1. Ca9(OH)16Te·H2O (space group Cm): r2SCAN+rVV10 magnetic moment 0.00 Bohr magnetons per atom
2. orthorhombic Cu2SiO3 (space group No. 38): DFT (r2SCAN) magnetic moment 0.00 Bohr magnetons per atom
3. monoclinic Th2SnO5 (space group No. 11): DFT (r2SCAN) magnetic moment 0.00 Bohr magnetons per atom
4. orthorhombic Y3Ni4 (space group No. 63): DFT (r2SCAN) magnetic moment 0.00 Bohr magnetons per atom
5. rhombohedral Sc6SeO12 (space group No. 148): DFT (r2SCAN) magnetic moment 0.00 Bohr magnetons per atom
6. Sr2ZnHfO5 (space group Ima2): DFT (r2SCAN) magnetic moment 0.00 Bohr magnetons per atom
7. triclinic In2SiO5 (space group No. 2): r2SCAN+rVV10 magnetic moment 0.00 Bohr magnetons per atom
8. Cu3PSeS3 (space group Pmn21): r2SCAN+rVV10 magnetic moment 0.00 Bohr magnetons per atom